Computed values

Calculations on a Ga atom (neighbours O at 1.80, 1.81 and 1.86 Å; nearest metal Ga at 2.62 Å; 1.92 Å from the defect) with the most spin in its sphere at an O vacancy holding one H (charge 0; as H on metal; the missing O was bonded to 2 Ga and 1 Zn; nearest metals Ga at 1.6 Å, Ga at 1.9 Å, Zn at 2.3 Å, Ga at 3.0 Å and Ga at 3.3 Å) in amorphous gallium-zinc oxide (5:1 Ga:Zn) with HSE06 on r2SCAN geometries (remark: a learned potential made the glass; this form is never the stable one in HSE06) yield a net s spin on the atom (in its PAW sphere) of 0.075 electrons, a net p spin on the atom (in its PAW sphere) of 0.104 electrons and a net d spin on the atom (in its PAW sphere) of 0.015 electrons.
Calculations on vacancy-mediated migration of Cr in RuSi (space group Pm-3m) (on Si's site, paired with a vacancy of Si) with PBEsol on r2SCAN geometries (remark: not checked against measurements) yield a solute-vacancy binding energy (positive if they attract) of 0.00 eV.
Calculations on a normal Si-Si bond in the near-interface region of SiO2 on (001)-oriented Si (model 2) (1.9 Å into the Si from interface 1, total charge 0, reaction: Si-Si + HF → Si-F + H-Si) with HSE06 + transition-state theory with a kT/h prefactor (remark: one path at one site in one model; an end point may not be fully relaxed; not checked against measurements) yield a log10 of the zero-point-corrected reverse rate per second (at 125 °C) of -17.3 and a log10 of the zero-point-corrected reverse rate per second (at 400 °C) of -4.7.
With DFT-r2SCAN, we obtain for Sr+W co-substituted HfO2 with the tetragonal P42/nmc structure (cation-site fractions: 6.25% Sr, 6.25% W) (stress-free, one quasi-random Hf28Sr2W2O64 cell) (remark: not checked against measurements; the tetragonal cell is distorted, and is tetragonal only on average) a shortest edge of the pseudocubic cell of 5.127 Å, a middle edge of the pseudocubic cell of 5.141 Å and a longest edge of the pseudocubic cell of 5.166 Å.